Computed values

The (11-20) surface of Hf2Ta2C3 [R3m] (8.0 Å film) was studied in r2SCAN meta-GGA, where its electron work function equals 3.5 eV.

Within r2SCAN meta-GGA, the (100) surface of Sc2FeAl4Ge2 [I4/mmm] (8.0 Å film) (remark: doubtful) is found to have an electron work function of 4.2 eV.

A (1 0 0) slab of MnCoCaGe2 [I-4m2, no. 119] (7.9 Å thick layer) was studied in HSE06 hybrid DFT (remark: doubtful), where its electron work function equals 3.9 eV.

Within GAM, a (11-20) slab of ordered Hf1.5Ti0.5BiP [P3m1, no. 156] (7.5 Å thick layer) is found to have an electron work function of 4.0 eV.

A (1 0 1) slab of MgBa8 [I4/mmm, no. 139] (9.0 Å thick layer) was studied in BEEF-vdW, where its electron work function equals 2.5 eV.

A (0 0 1) slab of PtV2 [Fmmm, no. 69] (17.6 Å thick layer) was studied in HSE06 hybrid DFT, where its electron work function equals 4.6 eV.

Within HSE06 hybrid DFT, a (100) slab of Rh2Ge (around 11 angstroms thick, outermost rhodium swapped out for iridium) is found to have an electron work function of 4.7 eV.

Within HISS+SOC, a (11-20) slab of Sr3NBi [P6_3/mmc, no. 194] (7.2 Å thick layer) is found to have an electron work function of 2.6 eV.

The (100) surface of In3Ga2As2Sb3 [I-4m2] (6.6 Å film) was studied in r²SCAN+rVV10 (remark: doubtful), where its electron work function equals 4.6 eV.

A sheet of NbTi2Mo2S10 [Cm] (2 layers) was studied in rVV10, where its electron work function equals 6.2 eV.

Within r²SCAN+D3(BJ), a two-dimensional crystal of ordered ZrSe0.5Te1.5 [P-3m1, no. 164] (2L) is found to have an electron work function of 5.1 eV.

Within r²SCAN+SOC, the (100) surface of CaY2As2 [P4/mbm] (11.6 Å film) is found to have an electron work function of 3.6 eV.

A (1 0 0) slab of CoUP2 [P4/nmm, no. 129] (3.6 Å thick layer) was studied in r2SCAN meta-GGA (remark: doubtful), where its electron work function equals 4.5 eV.

The (0001) surface of Au3AgSn3 [R-3] (11.5 Å film) was studied in DFT (PBEsol), where its electron work function equals 4.3 eV.

A (0 1 0) slab of NiCoSi2 [Pmc2_1, no. 26] (17.3 Å thick layer) was studied in DFT (PBEsol), where its electron work function equals 4.2 eV.

A (100) film of PdAu2Sn6 (about 10 Å thick (on the ordered crystal's own axes), with Pb for the outermost Sn) was studied in DFT (PBEsol), where its electron work function equals 4.2 eV.

Within DFT-LDA, a (10-10) slab of In2MgP2 [P6_3/mmc, no. 194] (6.8 Å thick layer) is found to have an electron work function of 4.9 eV.

Within r²SCAN+SOC, the (001) surface of Pd4Au3Sn2 [C2/m] (8.4 Å film) is found to have an electron work function of 4.9 eV.

A (1 1 0) slab of Al5CoIr4 [P4/mmm, no. 123] (8.4 Å thick layer) was studied in HSE06 hybrid DFT (remark: doubtful), where its electron work function equals 5.1 eV.

A (110) slab of MoNb4 (~10 Å slab cut parallel to {310} of the cubic parent structure, with Ni occupying the outermost Nb sites) was studied in DFT (PBEsol), where its electron work function equals 4.3 eV.

A (1 0 0) slab of Co3Si [Pmmn, no. 59] (5.9 Å thick layer) was studied in DFT (PBEsol), where its electron work function equals 5.0 eV.

A (11-20) slab of Al2AgAu2Sr (around 9 angstroms thick, outermost silver swapped out for cadmium) was studied in mBEEF (remark: doubtful), where its electron work function equals 4.0 eV.

A (1 1 0) slab of Al3CuRu [I4mm, no. 107] (6.6 Å thick layer) was studied in DFT-LDA, where its electron work function equals 4.6 eV.

A (11-20) slab of ordered MnAs0.5Sb0.5 [P-6m2, no. 187] (3.7 Å thick layer) was studied in PBEsol+SOC, where its electron work function equals 4.6 eV.